Calculated properties

Formula & Functional & Remark & VBM offset [eV] & Conduction band offset (CBO) [eV] \\
\hline
Al3InAs2Sb2 on GaIn3As4 at +0% strain, cation first & VASP (LAK) & positive if it keeps its carrier in the second material & -0.158 & 0.607 \\
GaIn$_3$As$_4$ strained by +0% and capped with GaInP$_2$, cation layer first & VASP (LAK) & positive if it keeps its carrier in the second material & 0.123 & 0.546 \\
AlGa$_3$Sb$_4$ strained by +0% and capped with Al$_2$In$_2$As$_3$Sb, cation layer first & VASP (LAK) & positive if it keeps its carrier in the second material & 0.435 & -0.357 \\
SiGe on +1.5% strained Si with Ga–Sb pairs & VASP (PBE) & positive if it keeps its carrier in the second material & 0.263 & -0.267 \\
Ga$_3$InSb$_4$ strained by +0.25% and capped with ZnTe, cation layer first & our DFT code (LDA) & positive if it keeps its carrier in the second material & 0.698 & 0.561 \\
GaInP2 on GaInAs2 at +0% strain, cation first & our DFT code (PBE) & positive if it keeps its carrier in the second material & 0.196 & 0.556 \\
MgZnSe2 on Ga3InAs4 at +0% strain, anion first & our DFT code (r2SCAN) & positive if it keeps its carrier in the second material & 0.858 & 0.996 \\
Al3GaAsSb3 on In2PAs at +0.9% strain, cation first & our DFT code (LDA) & positive if it keeps its carrier in the second material & -0.243 & 0.539 \\